DFT results

## tetragonal SnVTi₂ (No. 131)
r²SCAN results
formation enthalpy: -0.29 eV per atom

## monoclinic AgLi₅Se₄ (No. 12)
TM results
remark: doubtful: it includes the strain energy of another functional's geometry
formation enthalpy: -0.82 eV per atom

## tetragonal Sc₈TeS₃ (No. 107)
r²SCAN results
formation enthalpy: -1.19 eV per atom

## MoCo3Si5 (P3m1)
RPA@r2SCAN results
formation enthalpy: -0.26 eV per atom

## trigonal InHgCsF₆ (No. 149)
PET-MAD-S 1.6 (machine-learned potential) results
formation enthalpy: -2.48 eV per atom

## tetragonal NbHf₂CrN₄ (No. 119)
GGA-PBEsol results
formation enthalpy: -1.43 eV per atom

## cubic CuTa (No. 221)
MACE-MPA-0 (machine-learned potential) results
formation enthalpy: 0.21 eV per atom

## triclinic In₂AuAgTe₈ (No. 2)
r²SCAN results
remark: doubtful: it includes the strain energy of another functional's geometry
formation enthalpy: -0.12 eV per atom

## Mo2Al2C (P63/mmc)
GGA-PBEsol results
formation enthalpy: -0.18 eV per atom

## orthorhombic Na₆O₂ClBr (No. 65)
r²SCAN results
formation enthalpy: -1.65 eV per atom

## tetragonal Ga₃HgIr₄ (No. 123)
SCAN results
formation enthalpy: -0.06 eV per atom

## tetragonal GaNiPtCu (No. 129)
MACE-MPA-0 (machine-learned potential) results
formation enthalpy: -0.28 eV per atom

## Fe5Ni6Ga (C2/m)
r²SCAN results
formation enthalpy: -0.14 eV per atom

## trigonal AlOsKH₆ (No. 149)
r²SCAN results
formation enthalpy: -0.29 eV per atom

## monoclinic GaNa₂I₃ (No. 15)
DFT-LDA results
remark: doubtful: it includes the strain energy of another functional's geometry
formation enthalpy: -1.18 eV per atom

## Fe3Co4Sn (P4/mmm)
GGA-PBEsol results
formation enthalpy: -0.01 eV per atom

## orthorhombic CdSe (No. 63)
r2SCAN+rVV10 results
formation enthalpy: -0.53 eV per atom
expt.: CdSe (α, P63mc): formation enthalpy = -142.3 kJ/mol (298.15 K, third law evaluation, transpiration vapour pressure)

## triclinic C₁₂H₈N₂Te₄ (No. 2)
r2SCAN+D3(BJ) results
formation enthalpy: 0.22 eV per atom

## Ge2Si (I4/mmm)
AM05 results
remark: doubtful: it includes the strain energy of another functional's geometry
formation enthalpy: 0.33 eV per atom

## La2CoFeSi4 (Amm2)
N12 results
formation enthalpy: -0.91 eV per atom

## MnFe3Ni3 (R3m)
GGA-PBEsol results
remark: doubtful
formation enthalpy: 0.02 eV per atom

## MgAg2SiTeSe3 (Cc)
LAK results
remark: doubtful: it includes the strain energy of another functional's geometry
formation enthalpy: -0.35 eV per atom

## hexagonal Al₂InC (No. 194)
vdW-DF-C09 results
formation enthalpy: -0.01 eV per atom

## orthorhombic In₂SnGeGa₂Se₆ (No. 38)
rMS-RPBEl results
remark: doubtful: it includes the strain energy of another functional's geometry
formation enthalpy: -0.24 eV per atom